Computed values

Task: estimate the DFT-r2SCAN result for a nickel-for-indium substitution in indium(III) arsenide (charge state 0, 3 unpaired spins).
Answer: distance of the nickel atom from its nominal lattice position 0.03 Å